Simulation summary

1. Hf3 Li1 N4 (#139): r²SCAN formation energy -1.84 eV/atom
2. Ge1 Nd3 S2 (#71): r²SCAN formation energy -1.94 eV/atom
3. Mo1 Si1 W1 (#189): r²SCAN formation energy -0.14 eV/atom
4. In1 S2 Sn1 (#123): r²SCAN formation energy -0.45 eV/atom
5. Bi2 Na4 Sr1 (#227): HSE06+D3 formation energy -0.62 eV/atom
6. Ca1 La1 Na1 O6 Zn3 (#19): r²SCAN formation energy -2.28 eV/atom
7. Mg2ZnSe2S (Cmc21): HSE06 formation energy -1.27 eV/atom
8. N1 Os1 W2 (#194): r²SCAN formation energy -0.28 eV/atom
9. In2 N21 P12 (#12): r²SCAN formation energy -0.46 eV/atom
10. Be1 Cl2 (#198): PBE0 formation energy -1.45 eV/atom [experiment: Be1 Cl2 (phase not stated): formation enthalpy = -512 kJ/mol (298 K)]
11. Ba1 K1 O6 W1 Y1 (#216): r²SCAN formation energy -3.00 eV/atom
12. O7 Sc3 Y2 (#12): r²SCAN formation energy -3.74 eV/atom
13. Au4Al3 (R-3m): r²SCAN formation energy -0.30 eV/atom
14. S4 Zr3 (#65): r²SCAN formation energy -1.81 eV/atom
15. arsenopyrite-type OsAsS: r2SCAN+rVV10 formation energy -0.41 eV/atom
16. N1 Nb1 Sc1 (#123): PBEsol formation energy -1.29 eV/atom